DFT results

According to r²SCAN+rVV10, DyOCl in R-3m (remark: 4f moments left out) has an isolated-layer net areal moment density m/A of 0 μB per nm².